Simulation summary

When low-density amorphous InGaZnO4 (5.53 g/cm³) with an O vacancy (model 2 (168 atoms/cell)) is calculated with DD-PBE0 + transition-state theory with r²SCAN prefactors (remark: a learned potential made the glass; not checked against measurements), the activation energy for defect diffusion (charge +2, 100–400 °C) is 1.59 eV and the Arrhenius pre-exponential of the diffusivity as log10(D_0 in cm²/s), q = +2, T = 100–400 °C is -1.4.